DFT results

Formula; Symmetry; Case; Theory; Remark; Result
ullmannite-type IrSbSe; P213, #198; electron carriers; r2SCAN + spin-orbit coupling; The undoped crystal's own electrons and holes change the coefficient by 10 μV/K or more up to 10¹⁸ per cm³ at 900 K, and the second set's often at heavier doping and lower temperature too. Those values hang on the gap, and on giving electrons and holes the same relaxation time. r2SCAN usually makes a gap too narrow. HSE06 gives these bands a gap of 1.82 eV; "Seebeck coefficient at 600 K (doping 1e+18 per cm³) -764 μV/K; Seebeck coefficient at 600 K (doping 1e+19 per cm³) -566 μV/K; Seebeck coefficient at 600 K (doping 1e+20 per cm³) -369 μV/K; Seebeck coefficient at 600 K (doping 1e+21 per cm³) -183 μV/K"
NaNi(SO4)F·2H2O; P21/m, #11; -; r2SCAN+U; -; formation energy -1.59 eV per atom
CsCl-type HoRh; -; -; DFT (r2SCAN); -; highest phonon energy 20 meV
SrSi2O5; Cmce, #64; -; DFT (r2SCAN); without LO-TO splitting; highest zone-center phonon 1123 cm⁻¹
AgHgVO4; C2; electrons; r2SCAN + spin-orbit coupling; -; "Seebeck coefficient at 900 K (doping 1e+18 per cm³) -712 μV/K; Seebeck coefficient at 900 K (doping 1e+19 per cm³) -514 μV/K; Seebeck coefficient at 900 K (doping 1e+20 per cm³) -319 μV/K; Seebeck coefficient at 900 K (doping 1e+21 per cm³) -142 μV/K"
BiMg2InO6; R3, #146; -; DFT (r2SCAN); -; "strongest Raman line 624 cm-1; strongest Raman line percent of area 51; strongest Raman line efficiency 1100 ×10⁻⁹ per cm per sr; total Raman efficiency 2100 ×10⁻⁹ per cm per sr; mean electronic permittivity 4.54"
LiSi2N3; Cmc21, #36; hole carriers; HSE06 + spin-orbit coupling; -; "Seebeck coefficient at 300 K (doping 1e+18 per cm³) 690 μV/K; Seebeck coefficient at 300 K (doping 1e+19 per cm³) 492 μV/K; Seebeck coefficient at 300 K (doping 1e+20 per cm³) 294 μV/K; Seebeck coefficient at 300 K (doping 1e+21 per cm³) 109 μV/K"
KMn(SeO4)2; P-1, #2; -; r2SCAN and HSE06; -; "strongest infrared line 749 cm-1; strongest infrared line's intensity 2131 km/mol; total infrared intensity 6878 km/mol; highest polar longitudinal frequency 975 cm-1"